DFT results

zircon-type ZrSiO4, Cr replacing Zr
functional: DFT-HSE06
distance from the Cr atom to its nearest neighbour, O (charge +1): 1.93 Å
displacement of the Cr atom from the lattice site (charge +1): 0.25 Å
distance from the Cr atom to its nearest neighbour, O (charge 0): 1.94 Å
displacement of the Cr atom from the lattice site (charge 0): 0.23 Å
distance from the Cr atom to its nearest neighbour, O (charge -1): 1.98 Å
displacement of the Cr atom from the lattice site (charge -1): 0.39 Å